First-principles data

Within r²SCAN with semicore states, an O atom (bonded to 1 In, 1 Ga and 1 Zn at 1.81 to 2.10 Å) in amorphous InGaZnO4 generated with a cooling rate of 270 K/ps (defect-free quenched configuration #4) (remark: such values missed their lab check; a learned potential made the glass) is found to have an oxygen-17 quadrupolar coupling C_Q of 3.30 MHz.